First-principles data

Q: What does r2SCAN meta-GGA give for CoCuSi2 (#26) ((001) biaxial strain, ε = +2%)?
A: The electronic DOS in a window of about ±0.2 eV centered on the Fermi energy is 0.297 states/eV per atom.